O6 Pb2 Ti1 Zr1 [R3m, rhombohedral], sodium incorporated on the lead sublattice, on the 3a site with 9 O neighbours at a mean 2.77 Å
functional: DD-RSH-CAM
remark: this charge state isn't settled
shortest Na–O bond length, q = +3: 2.47 Å
off-center distance of the Na dopant, charge state +3: 0.16 Å
shortest Na–O bond length, q = +2: 2.37 Å
off-center distance of the Na dopant, charge state +2: 0.46 Å
shortest Na–O bond length, q = -1: 2.43 Å
off-center distance of the Na dopant, charge state -1: 0.05 Å

pristine amorphous HfO2, inhibitor layer of aniline (bound by aniline → C6H6N* + H*), 1.19 nm² cell, 0.8 molecules per nm²
functional: r2SCAN+rVV10
remark: one patch of a glass that a learned potential made
mean d_N-Hf at the adsorbate-surface interface: 2.07 Å
mean fragment charge (Bader) for the largest adsorbed piece of a molecule: -0.60 e
change in surface dipole moment per simulation cell from the uninhibited surface (positive when its positive end faces outward): 0.11 e Å

alpha-Al2O3, native oxygen interstitial, charge +1, spin 1/2, about C1 symmetry, nucleus: Al with 6 O at 1.75 to 1.94 Å, 1.76 Å from the atom with the most spin
functional: HSE06 hybrid DFT
²⁷Al quadrupolar coupling constant: -12.3 MHz
asymmetry of the EFG tensor: 0.21
spin density integrated over the atom's Voronoi cell: -0.006 electrons
net s-electron spin within the atom's projector augmented-wave sphere: -0.003 electrons
p-orbital spin population in the atom's PAW sphere: -0.004 electrons
integrated d spin density inside the atomic PAW sphere: -0.001 electrons

gaseous Mo(C6H6)(CO)3, name: (benzene)tricarbonylmolybdenum
functional: binary-encounter-Bethe (BEB) theory on Hartree-Fock orbitals with an ωB97M-V threshold
remark: not checked against measurements; Hartree-Fock's electronic state may differ from DFT's
electron-impact TICS at 8 eV: 0.296 Å²
electron-impact TICS at 10 eV: 1.54 Å²
electron-impact TICS at 12 eV: 2.77 Å²
electron-impact TICS at 15 eV: 4.77 Å²
electron-impact TICS at 20 eV: 9.11 Å²
electron-impact TICS at 30 eV: 16.7 Å²

gaseous CH3Br⁺, doublet, cation of: bromomethane
functional: ωB97X-D3(BJ)
widest H–C–H angle: 116 °

4H-SiC, Ga_i migration, path: the lowest for long-range travel within one plane, charge +3
functional: HSE06 hybrid DFT
remark: a rival form or path lies close; not checked against measurements
activation volume for migration (positive when the barrier increases with pressure): 1.6 Å3
slope of migration energy vs. tensile biaxial strain in the (001) plane: 84 meV/%
min. dE_m/dε over orientations (uniaxial stress ∥ [100], tensile ε > 0): 3 meV/%
max. dE_m/dε over orientations (uniaxial stress ∥ [100], tensile ε > 0): 65 meV/%

β-Si3N4(0001) with 6.0 F and 6.0 NH per nm², Hf atom (in C4H12HfO4; bonded to 4 O, and to F of the surface) of reacted Hf(OMe)4 (turned into C4H12FHfO4 (with F from the slab, on Si)), coverage 0.67 per nm²
functional: HSE06 ΔSCF on r2SCAN+rVV10 geometries
remark: its lab check passed, but had no case like this; its calibration, in a metal, may not carry over; other products may be lower; less sure for a transition metal in a compound
Hf 4f7/2 core ionization energy (relative to the vacuum level of the surface with no adsorbate, calibrated using one experimental peak): 21.45 eV

second transition state in the aqueous oxidation of the Si-H bond of Si(SiH3)(CH3)(OH)-H (a cluster model of silicon with carbon) by H2O2, 3 further explicit waters, etchant at 1 mol/L, multistep oxidation; at this point: H-O forms, Si-H breaks, O-O breaks and H transfer
functional: ωB97M-V/SMD//B3LYP-D4
WBI(Si–H_leaving): 0.66
IAO-derived charge of the silicon center: 1.13 e
IAO atomic charge on the departing H atom: -0.23 e

the reactant complex of the gas-phase ligand exchange WOCl4 + BH3 → WH(O)Cl3 + BH2Cl, singlet
functional: ωB97X-D3(BJ)
boron–chlorine distance for the bond that the reaction forms: 3.28 Å
Mayer bond order of the B–Cl bond formed in the reaction: 0.00

wurtzite GaN [P63mc, hexagonal], cobalt incorporated on the gallium sublattice, charge -1, spin 3/2, about C3v symmetry, nucleus: Ga with 4 N at 1.92 to 1.96 Å, 3.16 Å from the atom with the most spin, mean of 3 alike
functional: PBEsol on HSE06 geometries
⁶⁹Ga nuclear quadrupole coupling eQV_zz/h: -10.1 MHz
spin density integrated over the atom's Voronoi cell: 0.006 electrons

Sn on Se's site in free-standing monolayer 1T-SnSe2
functional: rev-vdW-DF2
remark: depends on the cell's size; not checked against measurements
formation energy when neutral (from α-Sn and solid Se): 0.55 eV
neutral-state formation energy at the Sn-rich chemical potential limit: 0.15 eV
neutral-state formation energy at the Se-rich chemical potential limit: 1.36 eV

pristine RuAl(110), surface Ru atom (bonded to 6 Al and 4 Ru, and to Cl of the adsorbate; 0.1 Å above the adsorbate-free surface's top heavy atom; one of 2 alike) beside adsorbed atomic Cl, coverage 1.00 per nm²
functional: r2SCAN on r2SCAN+rVV10 geometries
ground-state q_Bader(Ru): -1.50 e
Ru Bader charge (core-hole state, incl. hole charge): -1.37 e

Mo(110)-(2×1)-O (θ = 1/2, 3-fold hollow sites), surface Mo atom (bonded to O and 10 Mo, and to C of the adsorbate; 1.0 Å below the adsorbate-free surface's top heavy atom) beside reacted GaEt3 (split into C4H10Ga (on O) and C2H5 (on Mo)), coverage 0.89 per nm²
functional: r2SCAN+rVV10
remark: other products may be lower
r(Mo-O): 2.07 Å
shortest Mo–Mo bond length: 2.56 Å
length of the longest molybdenum–molybdenum bond: 3.25 Å
molybdenum–carbon bond distance to the adsorbate: 2.30 Å

an isolated pair of neutral C and Tl atoms, lowest electronic state found, relative to the separate atoms
functional: scalar-relativistic ωB97M-V
remark: not checked against measurements; lacks spin-orbit coupling, which matters here
potential energy of interaction with the atoms 1.4 Å apart: 8.101 eV
potential energy of interaction with the atoms 1.5 Å apart: 4.410 eV
potential energy of interaction with the atoms 1.6 Å apart: 2.073 eV
potential energy of interaction with the atoms 1.8 Å apart: -0.893 eV
potential energy of interaction with the atoms 2 Å apart: -2.185 eV

clean silicon (001) 2×1 surface under an equibiaxial in-plane strain of +3.0%, reaction AsH3(g) → AsH2* + H* (dissociative adsorption) at the two atoms of one dimer (bare Si and bare Si), 2.51 nm² cell
functional: r2SCAN+rVV10
d_As-Si (new bond, final state): 2.39 Å
d_H-Si (new bond, final state): 1.49 Å

Se-substitutional Mo in freestanding ML 2H-WSe2
functional: rev-vdW-DF2
remark: a lower bound, as the guest's own compounds aren't counted; not checked against measurements
defect formation energy in the neutral charge state, W-rich limit, bulk bcc Mo as the Mo reservoir: 4.46 eV
defect formation energy in the neutral charge state, Se-rich limit, bulk bcc Mo as the Mo reservoir: 5.20 eV

the reaction RuO3* → RuO2* + O* on Ru(0001) precovered with 9.8 O per nm², 1.02 nm² cell
functional: rev-vdW-DF2
remark: this method puts whole depositions too far uphill
reaction energy with each species adsorbed separately: -0.26 eV

rupture of the Al–O linkage of Al(OH)2(H2O)–OSi(OH)3 (a molecular model of aluminum silicate) on reaction with H3PO4 in water, 3 further explicit waters, etchant at 1 mol/L, a path on which the metal first binds the new group
functional: LC-ωPBE-D3(BJ)/SMD//B3LYP-D4
remark: this method missed its lab check; the metal has fewer neighbors than in many solids, so may react far more easily than its film; the metal may hold too few waters; ωB97M-V's barriers on metals are below measured ones; forms with a further bridge, which can be much lower, were left out
ΔG‡ at 25 °C (maximum rise in G from the reactants or any prior minimum): 35.9 kJ/mol
log10 of the per-bond transition state theory rate in s⁻¹ at 25 °C in 1 M etchant: 6.5

methylated a-SiO2 (SiOCH model) with 2.8 Si-CH3 and 1.4 OH per nm², HfI4 adsorbed, 1.45 nm² cell
functional: transition-state theory on optB88-vdW//r2SCAN+rVV10
remark: not checked against measurements; one patch of a glass that a learned potential made; the slab may have a lower form
Arrhenius parameter Ea of molecular desorption at 250 °C: 0.91 eV
log10(k_des/s⁻¹) for molecular desorption at 150 °C: 7.0
log10(k_des/s⁻¹) for molecular desorption at 250 °C: 9.1
log10(k_des/s⁻¹) for molecular desorption at 350 °C: 10.5
log10(k_des/s⁻¹) for molecular desorption at 450 °C: 11.5

wurtzite-type GaN with calcium substituted on 8.33% and tantalum on 4.17% of the cation sites, stress-free, one quasi-random Ga42Ca4Ta2N48 cell, uniform polarization reversal through the layered hexagonal structure
functional: DFT-LDA
remark: the same calculation in r2SCAN+rVV10 missed its lab check; real films switch at far lower fields
intrinsic coercive field from the maximum slope of the switching path, forward: 32.2 MV/cm
theoretical intrinsic coercivity from the steepest slope of the polarization-reversal path, backward: 33.3 MV/cm

polar orthorhombic (Pca21) HfO2 with Ti on 6.25% of the cation sites, (111) film at -3% biaxial strain, one quasi-random Hf30Ti2O64 cell, single domain, axis 1 the long one and 3 along the polarization as counted from fluorite
functional: DFT-LDA
remark: not checked against measurements
C44: 97 GPa
C55: 113 GPa
C66: 156 GPa

a-HfO2/a-InGa3Zn2O8 stack, O atom (bonded to 2 Ga at 1.79 to 2.01 Å and 1 In at 2.14 Å; 3.7 Å from the defect's centre; 2.4 Å into the amorphous InGa3Zn2O8 from the interface) at an O vacancy (charge 0; 4.1 Å into the amorphous InGa3Zn2O8 from the interface) in a stack
functional: PBEsol ΔSCF on HSE06 geometries
remark: atoms' shifts narrowly missed their lab check; one small model of the interface; includes a wider rearrangement of the stack
O 1s chemical shift relative to the same atom in the absence of the defect: -0.35 eV
O 1s core-level shift in the initial-state approximation, with respect to the same atom in the absence of the defect: -0.12 eV
final-state component of the O 1s CLS vs. the same atom in the defect-free cell: -0.23 eV

W [Im-3m, cubic], free-standing (110) slab, 1.35 nm thick,, 6 atomic layers, 300 K, current along [1-1-1], by projection on atomic spheres
functional: r2SCAN meta-GGA
fraction of the ballistic conductance carried by layer 1 from the top: 25.2 %
fraction of the ballistic conductance carried by layer 2 from the top: 11.9 %
fraction of the ballistic conductance carried by layer 3 from the top: 12.9 %

Co(cyclo[CCHCHCHCH]) adsorbed on Si-terminated CoSi2(111) precovered with 2.0 Co(Cp) per nm², 1.49 nm² cell
functional: rev-vdW-DF2
Bader charge on the adsorbate (net): -0.71 e
adsorption-induced work function shift Δφ: 0.00 eV
top harmonic vibrational frequency of the adsorbed species: 3135 cm⁻¹

a Ga dangling bond (backed by three N) near the interface of Si3N4 on the polar faces of GaN, 0.6 Å into the GaN from interface 1, the Ga face, (0001), of GaN against Si3N4, total charge 0, reaction: Ga• + H2 → Ga-H + H
functional: LC-ωPBE + transition-state theory with a kT/h prefactor
remark: one path at one site in one model; a route with other bond changes is lower; the released atom ends up bonded, not free; an end point may not be fully relaxed; more than one step, with one saddle converged; not checked against measurements
log10 of the backward rate constant in s⁻¹, including ZPE correction, at 125 °C: 10.7
log10 of the backward rate constant in s⁻¹, including ZPE correction, at 400 °C: 11.8

polar orthorhombic (Pca21) ZrO2 with Si on 6.25% of the cation sites, clamped to the polar phase's (001) plane at -1% biaxial strain, in its own lowest orientation, one quasi-random Zr30Si2O64 cell
functional: r2SCAN+rVV10
cell volume per cation: 33.43 Å3
in-plane film stress, averaged over the two in-plane directions (tensile > 0): -4.1 GPa

aqueous conversion of [Co(NO2)(H2O)4]⁺ (distorted octahedral, quartet, ligand bound by 2 O) to [Co(NO2)(H2O)5]⁺ (octahedral, quartet, ligand bound by 1 N), balanced by liquid water; ligand, in any protonation state: nitrite
functional: PBE0-D3(BJ)/SMD//B3LYP-D4 with no outer waters
remark: not checked against measurements
standard Gibbs free energy change at 25 °C: 3.8 kJ/mol

gas-phase dissociative ionization e⁻ + MeNO2 → NO2⁺ + CH3 + 2 e⁻, parent molecule: nitromethane
functional: PBE0-D3(BJ)//ωB97X-D3(BJ)
thermochemical onset at 0 K: 12.15 eV

Al atom dissolved interstitially in amorphous Al3O3N, charge +1, mean over cells
functional: HSE06 on r2SCAN geometries
remark: not checked against measurements; a learned potential made the glass; charge or spin leaves the guest in some cells; an electronic state is unsure; a lower path may be missing
activation barrier for moving 10 Å from the ground-state site: 2.93 eV

the gas-phase dissociative ionization e⁻ + Ni(CO)(CNMe) → Ni(CO) + CNMe⁺ + 2 e⁻, CNMe: methyl isocyanide
functional: B2GP-PLYP-D3(BJ)//ωB97X-D3(BJ)
remark: not checked against measurements
thermochemical onset at 0 K: 13.54 eV

zinc-blende GaP [F-43m, cubic], gallium–phosphorus divacancy, charge +2, spin 1, about Cs symmetry, nucleus: P with 3 Ga at 2.35 to 2.36 Å, with the most spin
functional: DD-PBE0 on HSE06 geometries
remark: the isotropic part lacks core polarization
isotropic ³¹P hyperfine coupling constant: 203 MHz
³¹P anisotropic hyperfine coupling constant b (A∥ = a + 2b): 85.3 MHz

a-InGaZnO (In:Ga:Zn = 3:2:1), O atom (bonded to 3 In and 1 Ga; 2.46 Å from the defect) at interstitial H (charge -1; as a hydroxyl; nearest metals Zn at 2.3 Å, Ga at 2.5 Å, In at 2.7 Å, In at 2.7 Å and In at 2.7 Å)
functional: HSE06 on r2SCAN geometries
remark: such values missed their lab check; a learned potential made the glass; it may ionize in a larger cell; metals trap two of the electrons, and in HSE06 such forms are almost never as stable as charge +1; includes a lasting rearrangement of the glass
C_Q(¹⁷O): -3.12 MHz